clean Ge(111) 2×2 surface with Ge adatoms, reaction Si(SiH3)4(g) → Si(SiH3)3* + SiH3* (dissociative adsorption; Si(SiH3)3 goes to the Ge adatom and SiH3 to the Ge rest atom) at an adatom and the nearest rest atom (bare Ge and bare Ge), 1.66 nm² supercell; r²SCAN+rVV10; TS bond distance Si-Ge, shorter of the two bonds formed in the reaction: 2.73 Å; distance between Si and Ge at the transition state, the longer of two bonds the reaction forms: 2.74 Å; TS bond length of the Si–Si bond that is cleaved: 2.57 Å; lower bound on the TS imaginary frequency: 127 cm-1